DFT results

[PBEsol] Ir (space group Fm-3m), under a constant hydrostatic pressure of 4 GPa, in tension along [100], other stresses relaxed, stress and strain counted from the hydrostatic state (remark: past the first instability in r2SCAN): true tensile stress (at 12.5% tensile strain) = 46.8 GPa, true tensile stress (at 15% tensile strain) = 50.5 GPa, true tensile stress (at 17.5% tensile strain) = 53.2 GPa, true tensile stress (at 20% tensile strain) = 54.8 GPa, true tensile stress (at 22.5% tensile strain) = 55.5 GPa, true tensile stress (at 25% tensile strain) = 55.9 GPa
[transition-state theory on optB88-vdW//r2SCAN+rVV10] amorphous Al2O3 with 7.2 OH per nm², reaction C3H9OSi* + H* → C3H10OSi at a full inhibitor layer of hexamethyldisilazane (bound by SiMe3(NHSiMe3) + H* → SiC3H9* + SiC3H11N; 2.7 per nm²), 1.11 nm² cell (remark: r2SCAN+rVV10 missed its lab check on layers' densities and losses; one patch of a glass that a learned potential made; the slab has a lower form): Arrhenius activation energy of the forward reaction (250 °C) = 0.30 eV, log10 of the rate constant of the forward reaction in s⁻¹ (250 °C) = 10.2, log10 of the reverse rate constant in s⁻¹ (250 °C) = 12.2, Arrhenius activation energy of desorption of the gaseous product (250 °C) = 1.07 eV, log10 of the rate constant of desorption of the gaseous product in s⁻¹ (250 °C) = 8.4
[HSE06] beta-Si3N4 (space group P63/m), interstitial C, charge 0, spin 1, about Cs symmetry, nucleus: Si with 3 N at 1.72 to 1.73 Å and 1 C at 1.86 Å, 2.55 Å from the atom with the most spin, mean of 2 alike: net spin on the atom (in its Voronoi cell) = 0.058 electrons, net s spin on the atom (in its PAW sphere) = 0.017 electrons, net p spin on the atom (in its PAW sphere) = 0.026 electrons, net d spin on the atom (in its PAW sphere) = 0.004 electrons
[HSE06 at r2SCAN's lattice] 4H-SiC (space group P63mc), B on Si's site next to Cl on C's site, 4H polytype, charge +2, Cs symmetry: mean distance from B to 3 C neighbours (for the defect's B) = 1.643 Å
[r²SCAN] O-doped (20-21)[1-210] symmetric tilt GB in hcp Ru, A = 0.72 nm² per solute (remark: this method missed its lab check): segregation energy from an interstitial site in bulk Ru (negative if bound) (most stable site) = -1.19 eV
[r2SCAN+rVV10] amorphous SiOCN with 11% H (modelled as Si40O40N18C10H14), reaction Si-O + H2O → Si-OH + H-O of one molecule with one Si-O bond, at one 1.65 Å bond picked for a low transition state, with the attacked Si bonded to 2 O and 2 N, and the leaving O to 2 Si at an angle of 134° to the bond, in the product (remark: the glass is a bond-switching model): distance from the attacked Si to the leaving O = 2.66 Å, distance from the attacked Si to the molecule's O = 1.65 Å, distance from the molecule's O to the transferred H = 3.17 Å, distance from the leaving O to the transferred H = 0.97 Å
[r2SCAN with semicore states] amorphous mixed oxide of indium, gallium and zinc in the atomic proportions 2:2:1, O atom (bonded to 1 In, 1 Ga and 1 Zn at 1.80 to 2.08 Å), undefected host, quenched structure no. 4 (remark: such values missed their lab check; a learned potential made the glass): quadrupole coupling C_Q of ¹⁷O = 4.76 MHz
[rev-vdW-DF2] α-cristobalite SiO2(101) with 4.9 single silanols per nm², band of the antisymmetric Si-O stretch of O bonded to two Si (one mode per cell) at the reacting site after the step O-H* + SiMe2(NMe2)2 → O-SiMe2(NMe2)* + HNMe2, 1.6 nm² cell (remark: the product may have lower forms): mean length of the stretching bonds = 1.634 Å
[rev-vdW-DF2 on r2SCAN+rVV10 geometries] one Sn atom on a free-standing graphene monolayer with a divacancy and 4 substitutional O at its rim (remark: not checked against measurements): barrier to pass through the sheet from where it lands = 1.87 eV
[binary-encounter-Bethe (BEB) theory on Hartree-Fock orbitals with an ωB97M-V threshold] gaseous SnMe2(NH2), name: amidodimethyltin (remark: not checked against measurements): electron-impact ionization rate coefficient (Maxwellian electrons, kT = 2 eV) = 7.6e-16 m³/s, electron-impact ionization rate coefficient (Maxwellian electrons, kT = 3 eV) = 4.3e-15 m³/s, electron-impact ionization rate coefficient (Maxwellian electrons, kT = 5 eV) = 2.2e-14 m³/s, electron-impact ionization rate coefficient (Maxwellian electrons, kT = 10 eV) = 9.9e-14 m³/s
[PBE0-D3(BJ)//ωB97X-D3(BJ)] prereaction complex for gas-phase formation of Al(C2H5)2(CH3O) and C2H6 from Al(C2H5)3 and CH3OH by protonolysis, total electron spin 0 (remark: not checked against measurements): enthalpy at 298 K relative to the separated reactants = -79.4 kJ/mol
[r²SCAN] Au on Pd's site in amorphous Pd78Cu6Si16, mean over sites (remark: this method missed its lab check; a learned potential made the glass; some hops end in hardly any well; sites were chosen for an easy hop of the host's atom): activation energy of the vacancy hop relative to Pd's own (barrier difference less binding) = -0.17 eV
[ωB97M-V//ωB97X-D3(BJ)] Sn(GeH3)Cl3⁺ → Cl⁺ + Sn(GeH3)Cl2 in the gas phase (remark: not checked against measurements): dissociation energy at 0 K = 6.87 eV
[r²SCAN] rock-salt SnP (space group Fm-3m) (remark: not checked against measurements): electron-phonon coupling constant λ = 0.561, transport electron-phonon coupling constant λ_tr = 0.650, logarithmic average phonon energy ω_log = 19.5 meV
[BEEF-vdW on rescaled rev-vdW-DF2 geometries] single Ti-for-Co substitution 0.9 Å under the mixed Co–Si termination of CoSi(100) (remark: the same calculation in rev-vdW-DF2 missed its lab check on pure metals; the clean slab may be magnetic): substitution energy (Ti taken from solid Ti, Co returned to ferromagnetic solid Co) = 0.13 eV
[HSE06 on r2SCAN geometries] amorphous mixed oxide of indium, gallium and zinc in the atomic proportions 5:1:3, O atom (bonded to 2 In and 2 Zn; 3.04 Å from the defect) at an O vacancy (charge +2; the missing O was bonded to 3 In; nearest metals In at 2.3 Å, In at 2.6 Å, In at 2.6 Å, Zn at 2.9 Å and In at 2.9 Å) (remark: such values missed their lab check; a learned potential made the glass): quadrupole coupling C_Q of ¹⁷O = 3.53 MHz